{"compound": "amorphous HfO2 with a surface OH density of 6.7 nm⁻²", "system": "surface Hf atom (bonded to 6 O, and to Se of the adsorbate; 3.3 Å below the adsorbate-free surface's top heavy atom) beside intact adsorbed H2Se, θ = 0.84 nm⁻²", "method": "r²SCAN+rVV10", "remark": "one small patch, and a learned potential made the glass", "shortest bond length Hf-O [Å]": 1.98, "longest bond length Hf-O [Å]": 2.26, "bond length Hf-Se (to the adsorbate) [Å]": 3.19}
{"compound": "gas-phase dissociative ionization e⁻ + PtCl2(PMe3) → PtCl(PMe3)⁺ + Cl + 2 e⁻", "method": "PBE0-D3(BJ)//ωB97X-D3(BJ)", "remark": "not checked against measurements", "thermochemical threshold energy at 0 K [eV]": 10.95}
{"compound": "bare Co(0001)", "system": "surface Co atom (bonded to 9 Co, and to F of the adsorbate; 0.1 Å above the adsorbate-free surface's top heavy atom; one of 3 alike) beside adsorbed atomic F, coverage 1.19 per nm²", "method": "r²SCAN ΔSCF on r²SCAN+rVV10 geometries", "remark": "its lab check passed, but had no case like this; its calibration, in a metal, may not carry over; about the mean of a spin-split line", "core-level Co 2p3/2 binding energy (from the Fermi level, calibrated to one measured line) [eV]": 778.31}
{"compound": "a single Pt adatom on Cu(111) under 1.5% of biaxial compression", "method": "r²SCAN+rVV10", "distance to the nearest Cu atom (at the easiest hop's saddle) [Å]": 2.39, "height above the clean surface's outermost atom (at the easiest hop's saddle) [Å]": 1.88, "Bader charge (at the easiest hop's saddle) [e]": -0.47, "magnitude of its Hirshfeld spin moment (at the easiest hop's saddle) [μB]": 0.00}
{"compound": "amorphous multicomponent oxide with In, Ga and Zn cations in a mole ratio of 1:4:1", "system": "Zn atom (bonded to 5 O at 1.94 to 2.39 Å), pristine structure from quench run 8", "method": "r2SCAN", "remark": "such values missed their lab check; a learned potential made the glass", "quadrupole coupling C_Q of ⁶⁷Zn [MHz]": -17.5, "field-gradient asymmetry η": 0.39}
{"compound": "Ga-substituted Pbca ZrO2 (antipolar orthorhombic), Ga/(all cations) = 6.25%, compensating O vacancy site fraction = 1.56%", "system": "Zr30Ga2O63 SQS supercell, one configuration, matched to the polar phase's (111) plane at -1% biaxial strain, own lowest-energy orientation", "method": "r²SCAN+rVV10", "remark": "not checked against measurements; the polar phase is strongly distorted", "energy relative to the polar Pca21 film [meV per formula unit]": 1.9}
{"compound": "β-Si3N4(0001) with 6.0 NH2 and 6.0 NH per nm²", "system": "etch step (*N)2(*NH)Si(CH3) + HF(g) + H2O(g) → (*N)2SiF(CH3)···*NH2 + H2O(g) (HF adding across the Si-N back bond (to *NH), with H2O as the proton's relay), 1.50 nm² cell", "method": "HSE06-D3(BJ)//r²SCAN+rVV10 with a CCSD(T) cluster correction", "remark": "not checked against measurements; a better way to the gas may need less", "desorption energy of the gaseous product [eV]": 0.67}
{"compound": "luzonite Ga3AlAs4", "space_group": "P-43m", "system": "Cr on Al's site, an ordered alloy", "method": "r2SCAN", "Bader charge of the Cr atom (defect charge +1) [e]": 1.03, "Bader charge of the Cr atom (defect charge 0) [e]": 1.03, "Bader charge of the Cr atom (defect charge -1) [e]": 0.94, "Bader charge of the Cr atom (defect charge -2) [e]": 0.76}
{"compound": "Mo(110), with half a layer of O in threefold hollows (2×1)", "system": "one impact of a neutral 50 eV Ar atom, incident at 75° from the normal, on a line that passes 1.77 Å from O 1.1 Å above the top and 0.94 Å from O 1.1 Å above the top, slab at 0 K, depths below the host's highest atom, negative above it", "method": "r²SCAN molecular dynamics", "remark": "one trajectory, not a mean", "kinetic energy of the slab (at 25.9 fs) [eV]": 0.00, "kinetic energy of the slab (at 30.1 fs) [eV]": 0.00, "kinetic energy of the slab (at 60 fs) [eV]": 0.97, "kinetic energy of the slab (at 71.3 fs) [eV]": 2.69, "kinetic energy of the slab (at 86.7 fs) [eV]": 2.67, "kinetic energy of the slab (at 122.5 fs) [eV]": 2.11}
{"compound": "Ga-site-doped GaSb (F-43m) with 5.5×10²⁰ Zn atoms per cm³ (3.12% of that sublattice)", "system": "non-SOC calculation, ordered array of charge-neutral dopants, undoped r2SCAN+rVV10 cell parameters", "method": "LAK on r²SCAN geometries", "remark": "not checked against measurements", "Fermi level below the valence band edge (undoped host with as many holes in jellium) [eV]": 0.254}
{"compound": "SiH3SiH2_ad on the Si termination of tetragonal WSi2(112) already bearing F adatoms at an areal density of 16.9 nm⁻²", "system": "periodic surface cell of 1.24 square nanometres", "method": "RPBE//rev-vdW-DF2", "remark": "the same calculation in rev-vdW-DF2 missed its lab check on clean surfaces; the surface itself rearranges; the layer rearranges into a lower form than its reference; may include a further rebuilding of the surface", "formation energy (against SiH4(g) and H2(g)) [eV]": 1.61, "change in adsorption energy from the clean surface (positive if weaker) [eV]": 2.02}
{"compound": "indium(III) arsenide (InAs)", "space_group": "F-43m, #216", "system": "sheared along [-1-12] on (111), cell otherwise free to relax", "method": "RPBE", "remark": "not checked against measurements", "engineering shear strain at the peak stress [%]": 31.5}
{"compound": "titanium disilicide (TiSi2)", "space_group": "Cmcm, #63", "system": "C49-type, a < c < b, tensile loading in the [010] direction, all other stress components zero", "method": "r2SCAN", "true tensile stress (at 15% tensile strain) [GPa]": 17.7, "true tensile stress (at 17.5% tensile strain) [GPa]": 19.5, "true tensile stress (at 20% tensile strain) [GPa]": 21.0, "true tensile stress (at 22.5% tensile strain) [GPa]": 21.8, "true tensile stress (at 23.8% tensile strain) [GPa]": 22.0, "true tensile stress (at 25% tensile strain) [GPa]": 21.8}
{"compound": "IGZO (InGaZnO4)", "space_group": "P2/m, #10", "system": "complex of an In vacancy defect and N at the O position, Ga and Zn ordered in rows, charge -1, spin 1/2, on the In site with 6 O at a mean 2.19 Å and the O site with 1 Ga and 3 In at a mean 2.15 Å, about C1 symmetry, nucleus: In with 6 O at 2.08 to 2.31 Å, 3.11 Å from the atom with the most spin", "method": "DD-PBE0 on HSE06 geometries", "remark": "this charge is never the stable one", "quadrupole coupling eQVzz/h of ¹¹⁵In [MHz]": 181, "net spin on the atom (in its Voronoi cell) [electrons]": 0.002}
{"compound": "reaction of aqueous HF with SiH(SiH3)2-H (a cluster model of silicon) that breaks the Si-H bond", "system": "1 extra explicit H2O, etchant concentration 1 mol/L, direct, adduct-free", "method": "DLPNO-CCSD(T)/CBS//B3LYP-D4 plus ωB97M-V/SMD solvation", "remark": "this method missed its lab check", "Gibbs energy of the reactant complex relative to the separated reactants (25 °C) [kJ/mol]": 29.8, "Gibbs energy of the transition state relative to the separated reactants (Si-F forms, Si-H breaks and H transfer, 25 °C) [kJ/mol]": 160.1, "Gibbs energy of the product complex relative to the separated reactants (25 °C) [kJ/mol]": -32.0}
{"compound": "reaction N2H4* → 2 NH2* on Ru(0001) precovered with 3.1 Me-amd per nm²", "system": "1.59 nm² cell, Me-amd: N,N'-dimethylacetamidinate", "method": "harmonic transition-state theory on optB88-vdW//rev-vdW-DF2", "remark": "the same calculation in rev-vdW-DF2 missed its lab check on clean surfaces' barriers", "log10 of the forward rate constant in s⁻¹ (200 °C)": 8.2, "log10 of the forward rate constant in s⁻¹ (300 °C)": 9.0, "log10 of the forward rate constant in s⁻¹ (400 °C)": 9.6, "log10 of the backward rate constant in s⁻¹ (300 °C, per site at unit coverages)": -10.3}
{"compound": "amorphous multicomponent oxide with In, Ga and Zn cations in a mole ratio of 3:2:1", "system": "O atom (bonded to 1 In and 2 Ga; 2.43 Å from the defect) at an O vacancy with one H 2.3 Å away (charge -1; as H on metal; the missing O was bonded to 2 In and 2 Ga; the metals nearest to the vacant site are In at 1.8 Å, Ga at 2.2 Å, In at 2.4 Å, Ga at 2.4 Å and In at 2.8 Å)", "method": "r2SCAN", "remark": "such values missed their lab check; a learned potential made the glass; metals trap two of the electrons, and in HSE06 such forms are almost never as stable as charge +1", "quadrupole coupling C_Q of ¹⁷O [MHz]": 4.44, "field-gradient asymmetry η": 0.32}
{"compound": "Ni-for-Al substitution at the coincidence-site-lattice interface of θ-CuAl2(001) (Al-terminated) and α-quartz SiO2(0001) (O-terminated)", "system": "1.08 nm² of interface per solute atom, surface cell ratio 3:5, relative rotation 15°, residual SiO2 strain 3.5% / -0.4%", "method": "RPBE", "remark": "the same calculation in r2SCAN missed its lab check; an idealized interface, with no sites tried inside the SiO2; the partner has distorted; may depend strongly on the coverage; the conductor would break within itself first; the fracture surfaces are metastable; the bare oxygen-rich face may have a lower form", "Rice-Wang change in the work of separation per solute atom (negative if embrittling) (solute on the CuAl2 fracture surface) [eV]": 0.48}
{"compound": "reaction Si(CH3)2(OSiH3)(CH2CH2CF3) + H3PO4 → Si(CH3)2(CH2CH2CF3)(OP(O)(OH)2) + SiH3(OH) in aqueous solution", "system": "undissociated solutes at 1 mol L⁻¹ in pure water, no explicit solvent molecules", "method": "ωB97M-V/SMD//B3LYP-D4", "remark": "checked against only a few measurements", "Gibbs energy of reaction at 25 °C [kJ/mol]": 3.8, "electronic energy of reaction [kJ/mol]": -6.2}
{"compound": "amorphous oxide of Ga and Zn in the atomic ratio 1:1", "system": "Zn atom (bonded to 5 O; 2.46 Å from the defect) at interstitial H (charge -1; as a hydroxyl; nearest metals Zn at 2.2 Å, Ga at 2.5 Å, Zn at 2.5 Å, Zn at 2.7 Å and Ga at 3.0 Å)", "method": "r2SCAN", "remark": "such values missed their lab check; a learned potential made the glass; metals trap two of the electrons", "quadrupole coupling C_Q of ⁶⁷Zn [MHz]": 12.5, "field-gradient asymmetry η": 0.40}
{"compound": "amorphous oxide of In and Ga in the atomic ratio 1:1", "system": "O atom (bonded to 3 Ga at 1.84 to 2.27 Å), pristine structure from quench run 7", "method": "HSE06 on r²SCAN geometries", "remark": "such values missed their lab check; a learned potential made the glass", "quadrupole coupling C_Q of ¹⁷O [MHz]": 4.65}
{"compound": "a Ga vacancy with added H near the interface of amorphous HfO2 on amorphous InGaZnO4", "system": "1.0 Å into the amorphous InGaZnO4 from interface 1", "method": "HISS", "remark": "one site in one model; includes a wider rearrangement of the stack; an unsure charge correction; a broken-symmetry spin state; not checked against measurements", "binding energy (positive if bound) relative to a free H atom (charge +4 before and after) [eV]": 5.00, "binding energy (positive if bound) relative to a free H atom (Fermi level at the VBM of amorphous InGaZnO4) [eV]": 5.00, "binding energy (positive if bound) relative to a free H atom (Fermi level at mid-gap of amorphous InGaZnO4) [eV]": 5.00}
{"compound": "perovskite CaTiO3 with 2 Bi substituting for Ca and 1 Ca vacancy per 8 formula units", "system": "most stable configuration found, stress-free, Pm symmetry, pseudocubic setting (a ≤ b ≤ c)", "method": "PBEsol", "remark": "not checked against measurements", "lattice constant a [Å]": 3.814, "lattice constant b [Å]": 3.817, "lattice constant c [Å]": 3.836, "volume per formula unit [Å³]": 55.83}
{"compound": "m-zirconium dioxide", "system": "complex of an O vacancy defect and Ta at the Zr position, charge 0, spin 1/2, on the O site with 4 Zr at a mean 2.21 Å, about C1 symmetry, nucleus: Zr with 6 O at 2.08 to 2.22 Å, 3.34 Å from the atom with the most spin", "method": "PBEsol on HSE06 geometries", "net spin on the atom (in its Voronoi cell) [electrons]": 0.064}
{"compound": "(101) surface of α-cristobalite SiO2 with a single-silanol density of 4.9 nm⁻²", "system": "C atom (in C7H9Mn; bonded to H, 2 C and Mn; one of 4 alike) of the adsorbed product of the step O-H* + Mn(EtCp)2 → O-Mn(EtCp)* + EtCpH, θ = 0.61 nm⁻²", "method": "HSE06 ΔSCF on r²SCAN+rVV10 geometries", "remark": "its lab check passed, but had no case like this; the product may have lower forms", "core-level C 1s binding energy (from the vacuum level of the adsorbate-free surface, calibrated to one measured line) [eV]": 289.43}
{"compound": "amorphous HfO2 film on amorphous In3GaZn2O8", "system": "O atom (bonded to 1 H at 0.96 Å, 1 Zn at 2.04 Å, 1 Hf at 2.16 Å and 1 In at 2.28 Å; bonded to the added H; 1.2 Å into the amorphous In3GaZn2O8 from the interface) at an O vacancy with added NH (charge +2; 0.4 Å into the amorphous In3GaZn2O8 from the interface) in a stack", "method": "HSE06 ΔSCF", "remark": "atoms' shifts narrowly missed their lab check; one small model of the interface; includes a wider rearrangement of the stack; the passivant doesn't stay bonded at the defect; a lower structure may be missing", "core-level O 1s binding-energy shift (relative to the same atom without the defect) [eV]": 2.38}
{"compound": "H3O⁺-assisted cleavage of the Si-H bond of SiH3-H by HF in aqueous solution", "system": "microsolvated by 3 additional H2O, c(preassociated etchant) = 1 mol/L, direct path without an adduct", "method": "ωB97M-V/SMD//B3LYP-D4", "remark": "this method missed its lab check; the change with temperature is unreliable", "Gibbs energy barrier at 80 °C (largest rise from the reactants or any minimum reached first) [kJ/mol]": 104.6, "log10 of the Eyring rate per bond in s⁻¹ (80 °C, 1 mol/L of preassociated etchant)": -2.6}
{"compound": "tantalum phosphide (TaP)", "space_group": "I4_1md, #109", "system": "freestanding 1.14-nm-thick (001)-oriented thin film, 8 atomic layers thick, inequivalent surfaces, Ta-terminated top covered by an ordered oxygen overlayer at 9 atoms nm⁻², T = 300 K, current ∥ the more conductive in-plane ⟨100⟩ axis", "method": "PBEsol on rescaled r²SCAN geometries", "remark": "not checked against measurements", "ballistic conductance per width (Fermi level shifted by -0.2 eV) [G₀/nm]": 6.14, "ballistic conductance per width (Fermi level shifted by -0.1 eV) [G₀/nm]": 5.52, "ballistic conductance per width (Fermi level shifted by +0.1 eV) [G₀/nm]": 3.97, "ballistic conductance per width (Fermi level shifted by +0.2 eV) [G₀/nm]": 3.78}
{"compound": "Si(100)-(2×1), with one F on each dimer atom", "system": "etch step (*Si)SiF3 + Cl(g) → *Si• + SiClF3(g) (Cl• breaking the last Si-Si back bond; once the site has reacted with 2 F2), 1.18 nm² cell", "method": "RPBE//r²SCAN+rVV10", "remark": "not checked against measurements; its electronic state is in doubt; without the halogen atom's spin-orbit coupling", "reaction energy (from the separated reactants to the adsorbed products, before desorption) [eV]": -2.88}
{"compound": "interstitial hydrogen near the interfaces of Si3N4 with the two polar faces of Al0.25Ga0.75N", "system": "Si3N4 side of interface 2 between N-polar Al0.25Ga0.75N(000-1) and amorphous Si3N4, depth 0.1 Å, coordinated by 1 N in the +1 charge state and 1 Si in the -1 state", "method": "HSE06", "remark": "one site in one model; this method missed its lab check; includes rebonding", "mass-weighted displacement ΔQ between the charge states (+1/-1) [amu^½ Å]": 6.1}
{"compound": "hydroxylated (010) surface of β-Ga2O3 with OH densities of 5.8 nm⁻² (terminal) and 5.8 nm⁻² (bridging)", "system": "Cl atom (in AlCl2; bonded to Al, and to Ga of the surface; accepting an H bond from O) of the adsorbed product of the step O-H* + AlCl3 → O-AlCl2* + HCl, θ = 0.73 nm⁻²", "method": "r²SCAN ΔSCF on r²SCAN+rVV10 geometries", "remark": "its lab check passed, but had no case like this; the product may have lower forms", "core-level Cl 2p3/2 binding energy (from the vacuum level of the adsorbate-free surface, calibrated to one measured line) [eV]": 204.01}
{"compound": "acetylacetone (enol) adsorbed on fluorinated bixbyite In2O3(111), with 10.1 F per nm²", "system": "non-dissociative adsorption, θ = 0.56 nm⁻²", "method": "r²SCAN+rVV10", "remark": "one of several forms of this termination", "net Bader charge on the adsorbate [e]": 0.14, "vacuum level shift on adsorption [eV]": -1.07}